Pd$_8$SnGe (C2/m) by optB86b-vdW (remark: doubtful: it includes the strain energy of another functional's geometry) => Pd$_4$Sn–Pd$_4$Ge mixing energy (Cmmm endmembers as reference) 21.28 meV atom⁻¹